First-principles data

According to DFT (PBE), TlGaPAs [R3m] has a volume per atom of 26.1 Å3/atom.